Ti [Fm-3m]; WC; D(E) averaged from about 0.2 eV below to about 0.2 eV above EF: 1.733 states/eV per atom; mean carrier speed at the Fermi energy: 3.400 10⁵ m/s
ordered SnS₀.₇₅Se₁.₂₅ [Pm], ultrathin sheet, number of layers: 2; r2SCAN+D3(BJ); theoretical VBM–CBM gap: 1.04 eV
HfZrCN [R3m], B substituting for C, 1 in 7; r2SCAN; D(E) averaged from about 0.4 eV below to about 0.4 eV above EF: 0.225 states/eV per atom
(0001)-oriented alpha-quartz silicon(IV) oxide surface, slab thickness = 7.3 Å; PBEsol; theoretical VBM–CBM gap: 3.58 eV; vs experiment: bulk SiO2 (quartz, P3121): band gap = 9.0 eV (approximate)
ZnSiCS [R3m]; r2SCAN+D3(BJ) (remark: doubtful: it includes the strain energy of another functional's geometry); E_f: 0.21 eV/atom
L12 Ni₃Mn [Pm3̄m], neutral Ni vacancy defect, 32-atom supercell; PBE; D(E) averaged from about 0.4 eV below to about 0.4 eV above EF: 1.077 states/eV per atom; DOS spin polarization near EF: 2.06 %; cell spin magnetic moment: 37.85 μB; maximum site-projected spin moment: 3.334 μB
wurtzite InN [P63mc], (11-20) surface, 7.1 Å film; HSE06; conduction band minimum below the vacuum level: 4.61 eV; vs experiment: InN (P63mc): electron affinity = 5.8 eV
ZnBaPF [P4/nmm], neutral F vacancy defect, 32-atom supercell; PBE; average displacement of first-nearest-neighbor atoms away from the defect site: -0.010 Å; maximum atomic displacement in the host lattice: 0.203 Å
NbNaO₂ [P6₃/mmc]; revPBE (remark: doubtful: it includes the strain energy of another functional's geometry); E_f: -2.15 eV/atom
SnPb₅Se₆ [P2/m], Al-on-Pb substitution (site 3 of 3), sublattice concentration 1/10; PBE; substitution energy E_sub: 0.54 eV
ZrSnTe4, neutral Te vacancy (next to 1 Sn and 2 Zr) in a sheet, 36-atom cell, from the pure elements; r2SCAN+D3(BJ) (remark: doubtful: it includes the strain energy of another functional's geometry); ΔEf: 0.67 eV
L10 AuNi; PBE; net magnetization: 0.17 μ_B/atom
TiO2(B) [C2/m], (100) surface, 11.5 Å film; HSE06; theoretical lowest direct band-gap energy E_dir: 4.680 eV; vs experiment: bulk TiO2 (anatase, I41/amd): smallest direct gap = 3.5 eV
InGaSe2 [R3m], sheet, 1 layer; PBEsol+D3(BJ); theoretical VBM–CBM gap: 1.52 eV
(110)-oriented α′-FeCo surface, slab thickness = 7.9 Å; vdW-DF; theoretical VBM–CBM gap: 0.00 eV; vs experiment: bulk FeCo (phase not stated): band gap = 0 eV (metallic, no gap)
rock-salt SrS [Fm-3m]; HSE06@PBE; theoretical VBM–CBM gap: 3.55 eV; vs experiment: band gap = 4.1 eV (298 K)